Computed values

HSE03 run on tetragonal Co3Ni2 (P4/mmm), +0.75% equibiaxial strain in (110) finished: magnetic moment = 1.41 μB per atom; vs observed: unstrained Co0.6Ni0.4 (alloy, Fm-3m): saturation moment per atom 1.33 μB